{"formula": "AlCdIO6", "sg": "P-31c, no. 163", "case": "at T = 300 K", "xc": "r²SCAN", "frequency below which phonons contribute 50% of κL in 100 nm grains [1/cm]": 90, "frequency below which phonons contribute 90% of κL in 100 nm grains [1/cm]": 312}
{"formula": "Fe3MnO5", "sg": "Cmcm, no. 63", "case": "at T = 600 K", "xc": "r2SCAN+U", "frequency below which phonons contribute 50% of κL in 100 nm grains [1/cm]": 100, "frequency below which phonons contribute 90% of κL in 100 nm grains [1/cm]": 304}
{"formula": "La2SrTe4", "sg": "I-42d, no. 122", "case": "at T = 600 K", "xc": "r2SCAN+rVV10", "frequency below which phonons contribute 50% of κL in 100 nm grains [1/cm]": 43, "frequency below which phonons contribute 90% of κL in 100 nm grains [1/cm]": 109}
{"formula": "WTe2", "sg": "P-6m2", "case": "at 600 K", "xc": "r2SCAN+rVV10", "frequency below which phonons contribute 50% of κL in 100 nm grains [1/cm]": 53, "frequency below which phonons contribute 90% of κL in 100 nm grains [1/cm]": 90}
{"formula": "SnFeCo2O6", "sg": "R3, no. 146", "case": "at T = 300 K", "xc": "r2SCAN+U", "frequency below which phonons contribute 50% of κL in 100 nm grains [1/cm]": 101, "frequency below which phonons contribute 90% of κL in 100 nm grains [1/cm]": 219}
{"formula": "alpha-cadmium chromate", "case": "at T = 300 K", "xc": "r²SCAN", "frequency below which phonons contribute 50% of κL in 100 nm grains [1/cm]": 57, "frequency below which phonons contribute 90% of κL in 100 nm grains [1/cm]": 184}
{"formula": "double perovskite LiBa2ReO6", "sg": "Fm-3m", "case": "at 300 K", "xc": "r²SCAN", "frequency below which phonons contribute 50% of κL in 100 nm grains [1/cm]": 69, "frequency below which phonons contribute 90% of κL in 100 nm grains [1/cm]": 369}
{"formula": "TiCr3Cu2S8", "sg": "R-3m, no. 166", "case": "at T = 300 K", "xc": "r²SCAN", "frequency below which phonons contribute 50% of κL in 100 nm grains [1/cm]": 67, "frequency below which phonons contribute 90% of κL in 100 nm grains [1/cm]": 158}
{"formula": "RbPd2F5", "sg": "Imma", "case": "at 300 K", "xc": "r²SCAN", "frequency below which phonons contribute 50% of κL in 100 nm grains [1/cm]": 67, "frequency below which phonons contribute 90% of κL in 100 nm grains [1/cm]": 316}
{"formula": "Mg2Ba2As2O", "sg": "P6_3/mmc, no. 194", "case": "at T = 300 K", "xc": "r2SCAN+rVV10", "frequency below which phonons contribute 50% of κL in 100 nm grains [1/cm]": 66, "frequency below which phonons contribute 90% of κL in 100 nm grains [1/cm]": 133}
{"formula": "SrNbO3", "sg": "Pnma", "case": "at 600 K", "xc": "r²SCAN", "frequency below which phonons contribute 50% of κL in 100 nm grains [1/cm]": 168, "frequency below which phonons contribute 90% of κL in 100 nm grains [1/cm]": 436}
{"formula": "AlY3O6", "sg": "R-3, no. 148", "case": "at T = 600 K", "xc": "r²SCAN", "frequency below which phonons contribute 50% of κL in 100 nm grains [1/cm]": 80, "frequency below which phonons contribute 90% of κL in 100 nm grains [1/cm]": 208}